Simulation summary

Compound, Symmetry, Theory, Result
Cu(SCN)2, #2, r2SCAN+rVV10 shifted to the HSE06 gap, "refractive index at 589 nm at 45° to the c axis 1.81; refractive index at 589 nm at 46° to the c axis 2.16; n (λ = 589 nm, E at 6° to b) 3.79"
CrS2IO8, #12, r2SCAN+U shifted to the HSE06 gap, refractive index at 589 nm at 32° to the c axis 1.70; b-axis refractive index at 589 nm 1.72; n(589 nm) at 44° from the a axis 1.93
Sr2(NO3)(OH)3, #189, r2SCAN shifted to the HSE06 gap, index of refraction at 589 nm for light polarized perpendicular to the c-axis 1.71; refractive index along the c axis at 589 nm 1.57
Pb5(PO4)3I, P63/m, r2SCAN shifted to the HSE06 gap+SOC, index of refraction at 589 nm for light polarized perpendicular to the c-axis 2.23; refractive index along the c axis at 589 nm 2.26
K2RhTe3O12, #166, r2SCAN shifted to the HSE06 gap, index of refraction at 589 nm for light polarized perpendicular to the c-axis 1.86; refractive index along the c axis at 589 nm 1.53
Rb3Na3CaBr8, #166, r2SCAN+rVV10 shifted to the HSE06 gap, index of refraction at 589 nm for light polarized perpendicular to the c-axis 1.67; refractive index along the c axis at 589 nm 1.68
C24H10Br2F8N4, #2, r2SCAN+rVV10 shifted to the HSE06 gap, "refractive index at 589 nm at 36° to the c axis 1.50; n(589 nm) at 40° from the a axis 1.93; n (λ = 589 nm, E at 49° to b) 2.78"
AcZrSbO6, #163, r2SCAN shifted to the HSE06 gap, index of refraction at 589 nm for light polarized perpendicular to the c-axis 1.94; refractive index along the c axis at 589 nm 1.88
Sr3Ca4Sn4, #71, r2SCAN shifted to the HSE06 gap, n_a(589 nm) 3.67; b-axis refractive index at 589 nm 5.07; refractive index along the c axis at 589 nm 4.51
Na2BaCaCl6, #146, r2SCAN+rVV10 shifted to the HSE06 gap, index of refraction at 589 nm for light polarized perpendicular to the c-axis 1.66; refractive index along the c axis at 589 nm 1.65
TlOsHCl6, #8, r2SCAN+rVV10 shifted to the HSE06 gap, "refractive index at 589 nm at 45° to the c axis 2.00; refractive index at 589 nm at 46° to the c axis 2.15; n (λ = 589 nm, E at 39° to b) 2.33"
FeAs2, #58, r2SCAN shifted to the HSE06 gap, n_a(589 nm) 4.83; b-axis refractive index at 589 nm 5.48; refractive index along the c axis at 589 nm 4.55
Na2RhF6, #136, r2SCAN shifted to the HSE06 gap, index of refraction at 589 nm for light polarized perpendicular to the c-axis 1.59; refractive index along the c axis at 589 nm 1.61
RbNa2Mn3(P2O7)2Cl, #15, r2SCAN+U shifted to the HSE06 gap, refractive index at 589 nm at 4° to the c axis 1.64; refractive index at 589 nm nearly normal to the bc plane 1.66; b-axis refractive index at 589 nm 1.67
C14H13N3O4S, #2, r2SCAN+rVV10 shifted to the HSE06 gap, "refractive index at 589 nm at 43° to the c axis 1.76; n (λ = 589 nm, E at 21° to b) 1.99; refractive index at 589 nm at 48° to the c axis 2.13"
RbSe3S, #2, r2SCAN+rVV10 shifted to the HSE06 gap, "refractive index at 589 nm nearly normal to the bc plane 2.24; n (λ = 589 nm, E at 16° to b) 2.52; refractive index at 589 nm at 8° to the c axis 3.19"